Simulation summary

transition-state theory on HSE06-D3(BJ)//r2SCAN+rVV10 run on (2×1)-reconstructed Si(100) surface with each dimer atom capped by a single H, etch step (*Si)2(*SiH)Si• + C2F6(g) → (*Si)2(*SiH)SiF + CF3(CF2)(g) (the dangling bond taking F from C2F6), 1.18 nm² cell (remark: this method missed its lab check on barriers; semilocal DFT tends to lower or remove radicals' barriers) finished: log10 of the reaction rate per free site in s⁻¹ from the gas phase at 1 Torr and 25 °C = -18.0, log10 of the reaction rate per free site in s⁻¹ from the gas phase at 1 Torr and 250 °C = -9.2, log10 of the reaction rate per free site in s⁻¹ from the gas phase at 1 Torr and 600 °C = -4.3, log base 10 of the per-second reaction rate constant of the adsorbed species at 25 °C = -9.2, log base 10 of the per-second reaction rate constant of the adsorbed species at 250 °C = 0.5
PBE0-D3(BJ)//ωB97X-D3(BJ) run on gas-phase dissociative electron attachment e⁻ + MnCp(CO)(PF3) → MnCp(CO)⁻ + PF3 (remark: not checked against measurements; a ground state's spin is unsure) finished: Eth (thermochemical, 0 K) = 0.27 eV
ωB97X-D3(BJ) run on gaseous Ru(Si(OSiH3)3)(dmbd)(CH3)(CO)2, dmbd: 2,3-dimethylbutadiene finished: μ = 4.96 D
DFT-PBEsol run on polar orthorhombic (Pca21) Hf0.5Zr0.5O2 with Ca on 6.25% of the cation sites and compensating vacancies on 3.12% of the O sites, (001) film at 0% biaxial strain, one quasi-random Hf15Zr15Ca2O62 cell, uniform polarization reversal with oxygen crossing the cation planes, through Pbcm (remark: the same calculation in r2SCAN+rVV10 missed its lab check; real films switch at far lower fields) finished: ideal coercive field from the steepest point of the switching energy profile, forward = 18.2 MV/cm, Ec,int from the path's maximum slope, backward direction = 18.3 MV/cm
DD-r2SCAN run on monoclinic gallium(III) oxide, complex formed by a Mg dopant on a Ga site and a Ge dopant on a Ga site (Mg_Ga–Ge_Ga), in its lowest form at each charge (remark: not checked against measurements) finished: trap level Et − Ev (+/0) = 1.13 eV, dε(+1/0)/dP, referenced to the VBM = -11 meV/GPa, pressure coefficient of EC − ε(+1/0) = 55 meV/GPa
PBEsol on HSE06 geometries run on HfO2 (Pca21), interstitial O next to interstitial O, charge -1, spin 1/2, about C1 symmetry, nucleus: O with 3 Hf at 2.03 to 2.29 Å, 4.03 Å from the atom with the most spin (remark: this charge is never the stable one; the electron may be partly the host's own) finished: ¹⁷O hyperfine coupling (Axx + Ayy + Azz)/3 = -3.37 MHz, axial component of the ¹⁷O hyperfine tensor, (A∥ − A_iso)/2 = -6.83 MHz, eQV_zz/h at the ¹⁷O nucleus = 1.65 MHz, local spin population from Voronoi analysis = 0.042 electrons
HSE06 ΔSCF on r2SCAN+rVV10 geometries run on amorphous Ta2O5 with 4.7 OH groups/nm², surface Ta atom (bonded to 6 O; 3.8 Å below the adsorbate-free surface's top heavy atom) beside the adsorbed product of the step O-H* + O-Ta(NtBu)(NEt2)2* → (O)2Ta(NtBu)(NEt2)* + HNEt2 (earlier: Ta(NtBu)(NEt2)3 binds at O-H and loses NEt2 as HNEt2), coverage 0.79 per nm² (remark: its lab check passed, but had no case like this; one small patch, and a learned potential made the glass; the surface is metastable, as it has a lower form; its calibration, in a metal, may not carry over; the product may have lower forms; less sure for a transition metal in a compound) finished: binding energy Eb of the tantalum 4f7/2 level with respect to the vacuum level of the surface without adsorbates (calibrated to one measured line) = 31.11 eV
DD-RSH-CAM run on cubic GaAl3P4 (No. 215), Cu dopant on a Ga site (Cu_Ga), an ordered alloy (remark: this method missed its lab check on levels) finished: photoluminescence linewidth at 300 K for recombination of a valence-band hole with the defect in charge state -2 = 0.25 eV
transition-state theory on RPBE with r2SCAN+rVV10's prefactor run on isolated Ir adatom at the B-type step (triangular microfacet) on Ag(111) (remark: the same calculation in r2SCAN+rVV10 missed its lab check on barriers; the adatom is metastable, as it's lower once it enters or rearranges the surface; functionals disagree on its spin; only a scale, as the barrier is under 3 kT) finished: single-path rate of terrace migration by hopping at 100 °C = 6.7e+10 s⁻¹, single-path rate of terrace migration by hopping at 250 °C = 1.5e+11 s⁻¹, single-path rate of terrace migration by hopping at 400 °C = 2.4e+11 s⁻¹
DLPNO-CCSD(T)/CBS//B3LYP-D4 plus ωB97M-V/SMD solvation run on the aqueous cleavage of the Si-O bond of SiF3-OSiH3 (a cluster model of SiO2) by H3PO4, 1 further explicit water, etchant at 1 mol/L, a second alternative to the lowest path found, associative path (remark: this method missed its lab check) finished: Gibbs free energy barrier at 25 °C (largest rise from the reactants or any preceding minimum) = 65.7 kJ/mol
r2SCAN on HSE06 geometries run on gallium(III) nitride, complex formed by a N monovacancy and a Zn dopant on a Ga site (V_N–Zn_Ga), charge +1, spin 1/2, about Cs symmetry, nucleus: Ga with 3 N at 1.89 Å, 3.51 Å from the atom with the most spin (remark: this charge is never the stable one) finished: ⁶⁹Ga quadrupolar coupling constant CQ = 84.8 MHz, local spin population from Voronoi analysis = 0.135 electrons
HISS run on a Si dangling bond (backed by three O) near the interface of SiO2 on Si(001) (model 2), 2.6 Å into the amorphous SiO2 from interface 1, total charge 0, reaction: Si-H + H2S → Si-SH + H2 (remark: one path at one site in one model; more than one step, with one saddle converged; not checked against measurements) finished: energy of the transition state with respect to a lone neutral passivated site and a free H2S molecule = 2.78 eV
DFT-HSE06 run on hafnon (hafnium orthosilicate), complex formed by a Hf monovacancy and a Ti dopant on a Hf site (V_Hf–Ti_Hf), charge -1, spin 1/2, about C1 symmetry, nucleus: Si with 4 O at 1.63 Å, 3.41 Å from the atom with the most spin (remark: this charge is never the stable one; the isotropic part lacks core polarization) finished: ²⁹Si isotropic hf coupling (Axx + Ayy + Azz)/3 = 1.26 MHz, ²⁹Si anisotropic HFCC A_aniso (A∥ = A_iso + 2A_aniso) = -0.39 MHz
r2SCAN+rVV10//rev-vdW-DF2 run on Hf(N(CH3)2)(NH2)* → Hf(NH2)* + N(CH3)2* over the Hf/N-terminated HfN (100) surface (remark: this method puts whole depositions too far uphill) finished: reaction energy at infinite separation of the adsorbed species = 1.23 eV
rev-vdW-DF2 run on bare (111)-oriented Rh, band of the twist of NH2 bonded to two Rh (2 modes per cell) at the reacting site after the step N2H4 → NH2* + NH2* (N2H4 dissociates at its N-N bond), 1.0 nm² cell (remark: such values missed their lab check in r2SCAN+rVV10; the product may have lower forms) finished: ω_harm (intensity-weighted mean) = 645 cm-1
r2SCAN+rVV10 run on amorphous phase of MgSiO3, one Ar atom (remark: not checked against measurements; a learned potential made the glass) finished: solution energy at the most stable site (relative to the free gas, negative if bound, median of 5 cells) = 0.26 eV, dissolution energy at the most favorable site including zero-point energy (referenced to the free gas, negative for binding, median across 5 cells) = 0.29 eV
PBEsol + Kubo-Greenwood run on cubic copper (No. 225), randomly distributed substitutional Ga on Cu sites, 12.0 per 100 lattice sites, atoms at rest, averaged over directions finished: residual electrical resistivity = 8.8 micro-ohm cm, ρ_res/c (c = defect concentration) = 0.73 μΩ cm per % of sites
r2SCAN on HSE06 geometries run on zinc-blende GaAs (F-43m), As on Ga's site next to interstitial H, charge 0, spin 1/2, about C3v symmetry, nucleus: Ga with 4 As at 2.45 Å, 6.08 Å from the atom with the most spin, mean of 3 alike (remark: this charge is never the stable one; rough, as it's sensitive to the k-mesh; the isotropic part lacks core polarization; in a test radical the isotropic part was over 25% off the all-electron value) finished: A_iso(⁶⁹Ga) = 11.3 MHz, axial hyperfine coupling constant b of ⁶⁹Ga (with A∥ = a + 2b) = 1.41 MHz
PBE0-D3(BJ)//ωB97X-D3(BJ) run on gas-phase silylation Ni(CH2CHCH2)Cp + Si2Cl6 → Ni(SiCl3)Cp + SiCl3CH2CHCH2 (remark: not checked against measurements; a far lower saddle may exist) finished: enthalpy of the singlet transition state for step 2 of 2 relative to the separated reactants at 298 K = 30.8 kJ/mol
DFT-r2SCAN run on cubic gallium antimonide (No. 216), Sb-site C in the core of the 90° Sb-core Shockley partial, Burgers vector 1/6⟨112⟩, line along ⟨110⟩, glide plane (111), core structure: glide set, with the double-period reconstruction, one defect per 17.3 Å of line finished: nearest-neighbour distance of C in the bulk, charge state -1 = 2.07 Å, Löwdin charge of C in the bulk, charge state -1 = -0.71 e
rev-vdW-DF2 run on diamond(111), with one H on each top C atom, ordered monolayer of the alkyne C20H38 (C-H* + R-C≡CH → C-CH=CHR*, R = octadecyl), 5.21 molecules per nm², 2 per cell finished: number of tail bonds in the gauche conformation = 0 per cell, number of adsorbate–surface bonds averaged over the molecules = 1 per molecule, mean bond length from the molecule's C to the surface's C = 1.53 Å
transition-state theory with Eckart tunneling on PBE0-D3(BJ)//ωB97X-D3(BJ) run on gas-phase ligand-exchange reaction Ir(hfac)(CO)2 + AlCl3 → IrCl(CO)2 + Al(hfac)Cl2, hfac: hexafluoroacetylacetonate (remark: not checked against measurements; overstated, as the saddle lies below the reactants) finished: log10 of the high-pressure-limit rate constant (cm³ molecule⁻¹ s⁻¹) at 100 °C = -10.1, log10 of the high-pressure-limit rate constant (cm³ molecule⁻¹ s⁻¹) at 200 °C = -11.2, log10 of the high-pressure-limit rate constant (cm³ molecule⁻¹ s⁻¹) at 300 °C = -12.1, log10 of the high-pressure-limit rate constant (cm³ molecule⁻¹ s⁻¹) at 400 °C = -12.6
DFT-r2SCAN run on cubic gallium(III) phosphide (No. 216), Cu_Ga at the Ga core of the Lomer edge dislocation, Burgers vector 1/2⟨110⟩, line along ⟨110⟩, glide plane (001), core structure: 5/7 ring, one defect per 15.4 Å of line (remark: not checked against measurements; includes the potential of a charged line, which depends on the cell; the crystal between the cell's cores is strongly sheared) finished: ε(+1/-1) − E_VBM,bulk at the core = 0.57 eV, ε(-1/-2) − E_VBM,bulk at the core = 0.93 eV
r2SCAN+rVV10 run on a shorted capacitor of tetragonal (P4mm) BaTiO3 (001) between Pt(001) electrodes, 17 cation planes thick, ending in TiO2, fcc Pt strained to fit the film, abrupt single-domain model, with Al in place of all the outermost cations at its top interface, polarized toward the top interface, reached by spontaneous reversal from the opposite polarity (remark: not checked against measurements) finished: out-of-plane lattice strain in the center of the film relative to bulk under the same in-plane strain = -0.6 %, average out-of-plane polar cation–anion displacement in the bulk = 0.14 Å